- cubic vanadium monoxide (VO) [Pm-3m, No. 221]: r²SCAN largest atomic moment 0.63 μB, magnetisation 0.05 T, size of the spin polarisation at Fermi level 15 %, lead of parallel spins over the best other order -7.7 meV per magnetic atom
- Al5As3SeS2 [Pmc21]: HSE06 calculated least direct gap 3.36 eV
- HfZr3N [Pmn21]: r²SCAN bulk modulus 126 GPa
- orthorhombic cesium protactinium oxide CsPa3O8 [Cmcm, No. 63]: HSE06 calculated least direct gap 4.67 eV
- tetragonal lanthanum bismuth oxide La3BiO3 [P42/mnm, No. 136], (100) surface plane: r²SCAN surface energy 0.58 J/m2
- tetragonal strontium copper oxide SrCu2O2 [I41/amd, No. 141], compare: mixture: PBEsol volume in PBEsol 14.29 Å³ per atom, formation energy in PBEsol -1.399 eV per atom
- Ta2CrFeC3 [Cm], (31-1) surface: r²SCAN surface energy 1.84 J/m2
- Zr2Fe3Ni [P63/mmc]: r²SCAN bulk modulus 143 GPa
- MgZr2Nb2Al5 [R-3m], compare: mixture: RPBE against the same mixture relaxed again energy in RPBE above the mixture of its competing phases 53 meV per atom
- orthorhombic cesium strontium iodide (CsSrI3) [Cmcm, No. 63], (130) surface plane: r²SCAN ionization energy 5.83 eV
- orthorhombic bismuth niobium oxide Bi2Nb4O13 [Cmc21, No. 36]: r²SCAN+rVV10 energy of formation -2.53 eV/atom
- tetragonal Sc5CN4 [I4/m, No. 87]: r²SCAN density 4.18 g/cm³, energy above competing phases 101 meV/atom, cohesive energy 6.45 eV/atom, states at Fermi level 0.28 per eV per atom
- Li2MgGeSe4 [P21]: r²SCAN+rVV10 bulk modulus 35 GPa
- rhombohedral Pd4Sb7P [R3, No. 146], (10-11) surface plane, sites: 2: RPA, on RPBE's structures adsorption energy of H in the RPA 0.01 eV, adsorption energy of CO in the RPA -0.12 eV, adsorption energy of H less that of CO in the RPA 0.12 eV
- FeAl2Si [P63/mmc], (10-11) surface, no spin: r²SCAN work function 4.04 eV
- trigonal magnesium tin selenide Mg2Sn3Se8 [P-3m1, No. 164]: r²SCAN+rVV10 net moment 0.00 μB/atom
- orthorhombic niobium vanadium oxide NbVO5 [Pnma, No. 62]: r²SCAN+rVV10 bulk modulus 109 GPa
- CaBiN [Pccm], neutral N vacancy, N-rich: r²SCAN+rVV10 defect formation energy 0.73 eV
- monoclinic actinium cobalt molybdenum oxide Ac4Co3MoO12 [P21/c, No. 14]: r²SCAN+U energy of formation -2.71 eV/atom
- orthorhombic FeNi8Ga3 intermetallic [Immm, No. 71]: r²SCAN largest atomic moment 3.10 μB, magnetisation 0.00 T, size of the spin polarisation at Fermi level 0.00 %, lead of parallel spins over the best other order -14 meV per magnetic atom
- hexagonal KCu2Au3 intermetallic [P6/mmm, No. 191], (20-21) surface plane: r²SCAN+rVV10 work function 3.80 eV
- delta-U2Ti: r²SCAN density 16.00 g/cm³, energy above competing phases -99 meV/atom, cohesive energy 5.30 eV/atom, states at Fermi level 1.39 per eV per atom; vs experiment: density = 15.2 g/cm³
- monoclinic GaSb2S4Cl [P21/m, No. 11]: r²SCAN+rVV10 net moment 0.00 μB/atom
- orthorhombic lithium zinc aluminum oxide LiZn6AlO8 [Pmn21, No. 31]: r²SCAN+rVV10 shear modulus 44 GPa, Young's modulus 119 GPa
- monoclinic manganese titanium nitride MnTi2N3 [Cm, No. 8], neutral vacancy on the N sublattice: r²SCAN change of the net moment by a vacancy 1.17 μB
- Nb2CCl2 MXene [P-3m1, No. 164], (0001) surface plane: RPA, on RPBE's structures adsorption energy of CO in the RPA -0.04 eV
- Hf3Pt2CuInGe2 [P3m1]: r²SCAN net moment 0.00 μB/atom
- orthorhombic cadmium orthosilicate (Cd2SiO4) [Pnma, No. 62]: r²SCAN shear modulus 43 GPa, Young's modulus 115 GPa
- CePt12 [I4/mmm]: PBEsol energy of formation -0.23 eV/atom
- VCoNi2 [Cmcm]: r²SCAN volume 10.9 Å³/atom
- monoclinic NbTeSe [P21/m, No. 11]: rev-vdW-DF2 net moment 0.00 μB/atom
- rhombohedral lutetium yttrium carbide Lu2YC [R-3m, No. 166]: r²SCAN+D4 bulk modulus 66 GPa